Calculated properties

formula  space group  functional  total magnetic moment per atom [μB per atom]
ZnSc2O4  Fd-3m  DFT-r2SCAN  0.00
Ag3BiNiO6  C2  r2SCAN+U  0.00